{"compound": "CuGa2Te4", "space_group": "P-42m", "method": "LDA", "speed of sound (shear waves, polycrystal) [km/s]": 1.656, "elastic-constant Debye temperature T_D [K]": 181.7}
{"compound": "BaYMn2O6", "space_group": "P4/mmm", "method": "PBEsol", "speed of sound (shear waves, polycrystal) [km/s]": 3.987, "elastic-constant Debye temperature T_D [K]": 590.0}
{"compound": "TlMgSbBr6", "space_group": "P-31c", "method": "PET-OMat-S (machine-learned potential)", "speed of sound (shear waves, polycrystal) [km/s]": 1.137, "elastic-constant Debye temperature T_D [K]": 114.2}
{"compound": "TiCr2AlC2", "space_group": "P63/mmc", "method": "r2SCAN", "speed of sound (shear waves, polycrystal) [km/s]": 4.850, "elastic-constant Debye temperature T_D [K]": 710.9}